Simulation summary

Task: estimate the r²SCAN molecular dynamics result for the recoil ejection of SiH from the surface of 4H-SiC(0001), with one H on each top Si atom (kick 25° from the outward normal at a random open azimuth to the group SiH as a whole, which has 3 Si-C bonds to the surface and whose Si lies 1.49 Å below the highest atom, 0.98 nm² cell at 0 K, one trajectory after a recoil of 14.91 eV).
Answer: kinetic energy of the SiH along the normal (at 83.75 fs) 0.95 eV and kinetic energy of the SiH along the normal (at 103.76 fs) 0.87 eV